compound	symmetry	functional	result
C14H14ClN3O	P-1, #2	r2SCAN+rVV10	mean Bader charge (C) 0.23 e; mean Bader charge (H) 0.20 e; mean Bader charge (O) -1.22 e; mean Bader charge (N) -1.33 e; mean Bader charge (Cl) -0.76 e
Ca2AlGe2	C2/m, #12	DFT-r2SCAN	mean Bader charge (Ca) 1.35 e; mean Bader charge (Al) 1.32 e; mean Bader charge (Ge) -2.00 e
SrLaRh2Al4	Amm2, #38	DFT-r2SCAN	mean Bader charge (Sr) 1.31 e; mean Bader charge (La) 1.38 e; mean Bader charge (Rh) -3.39 e; mean Bader charge (Al) 1.02 e
Ba2SnBi4	I4/mmm, #139	r2SCAN+rVV10	mean Bader charge (Ba) 1.20 e; mean Bader charge (Sn) -0.26 e; mean Bader charge (Bi) -0.53 e
NiTi6N4	Cmcm, #63	DFT-r2SCAN	mean Bader charge (Ni) -1.91 e; mean Bader charge (Ti) 1.55 e; mean Bader charge (N) -1.86 e
Ca3Ir2Si4	C2/m	DFT-r2SCAN	mean Bader charge (Ca) 1.36 e; mean Bader charge (Ir) -2.01 e; mean Bader charge (Si) -0.02 e
EuMo(PO4)2	P-1, #2	r2SCAN+U	mean Bader charge (Eu) 2.07 e; mean Bader charge (Mo) 2.25 e; mean Bader charge (P) 3.88 e; mean Bader charge (O) -1.51 e
K2PaI2Br4	C2/m, #12	r2SCAN+rVV10	mean Bader charge (K) 0.87 e; mean Bader charge (Pa) 2.24 e; mean Bader charge (I) -0.63 e; mean Bader charge (Br) -0.68 e
Ba2TmCu4O8	Cmmm	DFT-r2SCAN	mean Bader charge (Ba) 1.56 e; mean Bader charge (Tm) 2.22 e; mean Bader charge (Cu) 1.11 e; mean Bader charge (O) -1.22 e
Nb4WMo5	P4/mmm	DFT-r2SCAN	mean Bader charge (Nb) 0.59 e; mean Bader charge (W) -0.13 e; mean Bader charge (Mo) -0.45 e
ordered RbMg1.5Hg0.5F6	R-3m, #166	DFT-r2SCAN	mean Bader charge (Rb) 0.94 e; mean Bader charge (Mg) 1.79 e; mean Bader charge (Hg) 1.78 e; mean Bader charge (F) -0.75 e
PbCuAsO4	P-1, #2	DFT-r2SCAN	mean Bader charge (Pb) 1.47 e; mean Bader charge (Cu) 0.63 e; mean Bader charge (As) 2.80 e; mean Bader charge (O) -1.22 e
ordered AcGa0.5Al0.5O3	Fm-3m, #225	DFT-r2SCAN	mean Bader charge (Ga) 2.00 e; mean Bader charge (Al) 2.59 e; mean Bader charge (Ac) 2.28 e; mean Bader charge (O) -1.52 e
Ba3PtAl10O20	C2/m	DFT-r2SCAN	mean Bader charge (Ba) 1.64 e; mean Bader charge (Pt) 1.59 e; mean Bader charge (Al) 2.57 e; mean Bader charge (O) -1.61 e
Mg15Bi	P-6m2	DFT-r2SCAN	mean Bader charge (Bi) -2.56 e
Mn3NiAl4	Pmmm, #47	DFT-r2SCAN	mean Bader charge (Mn) -0.74 e; mean Bader charge (Ni) -1.56 e; mean Bader charge (Al) 0.94 e